compound & space group & system & functional & calculated band gap [eV] \\
\hline
RhCu3 & Pmmm & on the lattice of AuCu3 & HSE06 hybrid DFT & 0.00 \\
HgGaS2 & I4/mcm & lattice parameters set to InGaS2 values & PBEsol+D3 & 0.00 \\
LaInSeS & Pm & on the lattice of LaAlSeS & HSE06 hybrid DFT & 0.45 \\
ZrVAl2 & P4/mmm & - & DFT-LDA & 0.00 \\
Mg6Ir2Rh & P-3m1 & - & HSEsol & 0.00 \\
Mg3SnO & Pm-3m & lattice parameters set to Mg3GeO values & TPSS & 0.00 \\
AuIn2AsTe2 & I-4m2 & - & M08-SO & 0.97 \\
TiGaAs & P4/nmm & - & r2SCAN meta-GGA & 0.00 \\